| crystal | case | method | remark | result |
|---|---|---|---|---|
| gaseous CuCp | name: (cyclopentadienyl)copper | PBE0-D3(BJ)//ωB97X-D3(BJ) | not checked against measurements; a structure keeps a stray imaginary mode | electron affinity (adiabatic) 0.87 eV; VDE of the anion 1.20 eV |
| gaseous AlH2(NEtMe) | name: (ethylmethylamido)dihydridoaluminium | CCSD(T)//ωB97X-D3(BJ) | not checked against measurements; the ion is at best metastable | electron affinity (adiabatic) -0.05 eV; VDE of the anion 0.57 eV |
| gaseous RuMe2 | name: dimethylruthenium | r2SCAN-D4//ωB97X-D3(BJ) | not checked against measurements; a ground state's spin is unsure | electron affinity (adiabatic) 0.74 eV; VDE of the anion 1.55 eV |
| gaseous ZrCl2(NC4H8) | name: dichloro(pyrrolidino)zirconium | ωB97M-V//ωB97X-D3(BJ) | not checked against measurements | electron affinity (adiabatic) 0.83 eV |
| gaseous GeF(NH2)3 | name: triaminofluorogermane | PBE0-D3(BJ)//ωB97X-D3(BJ) | not checked against measurements; the ion is at best metastable | electron affinity (adiabatic) -0.43 eV; VDE of the anion 1.68 eV |
| gaseous BiH3 | name: bismuth trihydride | r2SCAN-D4//ωB97X-D3(BJ) | not checked against measurements; the ion is at best metastable | electron affinity (adiabatic) -0.22 eV; VDE of the anion 0.80 eV |
| gaseous SiH(NH2) | name: amidohydridosilicon | B2GP-PLYP-D3(BJ)//ωB97X-D3(BJ) | not checked against measurements; more diffuse functions might bind the anion more; the ion is at best metastable | electron affinity (adiabatic) -0.11 eV; VDE of the anion 0.11 eV |
| gaseous GaMe2(tBu) | name: (tert-butyl)dimethylgallium | PBE0-D3(BJ)//ωB97X-D3(BJ) | not checked against measurements; the ion is at best metastable | electron affinity (adiabatic) 0.05 eV; VDE of the anion 0.80 eV |
| gaseous GaMe2(NEt2) | name: (diethylamido)dimethylgallium | r2SCAN-D4//ωB97X-D3(BJ) | not checked against measurements; the ion is at best metastable | electron affinity (adiabatic) -0.08 eV; VDE of the anion 0.65 eV |
| gaseous InEt | name: ethylindium | B2GP-PLYP-D3(BJ)//ωB97X-D3(BJ) | not checked against measurements; more diffuse functions might bind the anion more | electron affinity (adiabatic) 0.17 eV; VDE of the anion 0.15 eV |
| gaseous ScCl(OEt) | name: chloro(ethoxo)scandium | ωB97M-V//ωB97X-D3(BJ) | not checked against measurements | electron affinity (adiabatic) 1.01 eV |
| gaseous OCFCO | - | ωB97M-V//ωB97X-D3(BJ) | not checked against measurements | adiabatic electron affinity (anion is a weakly bound complex of fragments) 2.45 eV |